Simulation summary

At the PBEsol level, Chevrel-phase NdMo6S8 shows a density of states within about 0.4 eV of the Fermi level of 0.704 states/eV per atom, a spin polarisation near the Fermi level of 46.43 % and a largest spin moment on one atom of 3.044 μB.

According to PET-OMAD-S+D3(BJ) (machine-learned potential), Cs2Sn2Cl3Br3 (space group P4mm) (+1.6% (110) biaxial strain) has a volume of 35 Å³/atom.

At the WC level, MgAgAs-type ErAuSn shows a calculated band gap of 0.0 eV.

At the PBE level, PbZrO3 (space group P4mm) (remark: doubtful: it includes the strain energy of another functional's geometry) shows an energy of formation of -2.4 eV/atom.

At the PET-MAD-S 1.6 (machine-learned potential) level, TiMoN2 (space group P3m1) (-3% (10-10) biaxial strain) shows an energy relative to the unstrained cell of 33.31 meV/atom and a mean in-plane stress, positive in tension of -18.09 GPa.

According to PBE, GeHf5N8 (space group I-4) (-2.25% (001) biaxial strain) has a volume of 15 Å³/atom.

At the EAM (force field) level, NiAg3 (space group Pm-3m) shows a volume of 16 Å³/atom.

At the LAK level, NbTaRuCo5 (space group Pmm2) shows a density of states within about 0.2 eV of the Fermi level of 0.637 states/eV per atom.

At the revPBE level, MgY2Te4 (space group P-6m2) (+1% (0001) biaxial strain) shows a volume of 42 Å³/atom.

According to PBE+U, Eu3Au3Sb4 (space group I-43d) has a lattice constant a of 10.33 Å.

According to PBEsol, PtNiGe2 (space group Pmc21) (ε_[010] = -1.2%, uniaxial) has a density of states within about 0.2 eV of the Fermi level of 0.268 states/eV per atom, an energy relative to the unstrained cell of 1.006 meV/atom and a uniaxial stress, positive in tension of -1.734 GPa.

According to LDA, SiGe (space group Pm) has a calculated band gap of 0.2 eV. In the lab, Si0.5Ge0.5 (alloy, amorphous) shows an optical gap of 1.45 eV (film, hydrogenated a-Si,Ge:H, about 50 at.% Ge, glow discharge, Tauc plot).

According to PBE, ZnHgSeTe (space group P3m1) (remark: without LO-TO splitting) has a top optical phonon of 192 cm-1.

According to PBEsol, B2 CoAl (space group Pm-3m) (at 9 GPa) has a density of states within about 0.2 eV of the Fermi level of 0.373 states/eV per atom and a mean Fermi velocity of 3.085 10⁵ m/s.

At the PBE level, GaScO3 (space group R3c) (at the lattice parameters of GaAlO3) (remark: doubtful) shows a hole mass (harmonic mean over directions) of 1.985 m_e.

According to WC, CoAg2Cu5 (space group P3m1) (-2.25% uniaxial strain along [1-100]) has a density of states within about 0.2 eV of the Fermi level of 0.488 states/eV per atom, a spin polarisation near the Fermi level of -37.49 %, a largest spin moment on one atom of 1.672 μB, an energy relative to the unstrained cell of 3.303 meV/atom and a uniaxial stress, positive in tension of -3.823 GPa.

At the r2SCAN level, Cr3MnSe4 (space group P2/m) (remark: not the ground state; doubtful: it includes the strain energy of another functional's geometry) shows an energy of formation of -0.6 eV/atom.

According to PBE, Ca2AgSn (space group Amm2) has an energy of formation of -0.5 eV/atom.

According to MACE-MPA-0+D3(BJ) (machine-learned potential), 3R-MoS2 (space group R3m) (+0.75% biaxial strain in the (0001) plane) has a lowest optical phonon at the zone centre (negative if imaginary) of 286.2 cm⁻¹.

At the MACE-MPA-0+D3(BJ) (machine-learned potential) level, MgCdZnO3 (space group P21) shows a lowest optical phonon at the zone centre (negative if imaginary) of 51.16 cm⁻¹.

At the PBEsol level, Mg3PAs (space group Pmm2) shows a longest distance from P to its first shell of neighbours of 2.639 Å.

At the PBEsol level, HfTi4Cr2N7 (space group R3m) shows a density of states within about 0.4 eV of the Fermi level of 0.468 states/eV per atom, a spin polarisation near the Fermi level of 13.67 % and a largest spin moment on one atom of 2.412 μB.

According to PET-OMAD-S (machine-learned potential), Ca2GaSn (space group Amm2) has a volume of 27 Å³/atom.

According to PBEsol, a two-dimensional structure of WTiSe4 has a density of states within about 0.2 eV of the Fermi level of 0.506 states/eV per atom.